First-principles data

We ran vdW-DF2 on H2Se over Ru(0001) partly covered by a (2×2) O adlayer of one-quarter monolayer in hcp threefold hollows (molecular adsorbate, areal density 0.99 nm⁻²) (remark: at best metastable, as a reacted form is lower in r2SCAN+rVV10) and found that its shortest Se-Ru bond length between adsorbate and surface is 2.68 Å.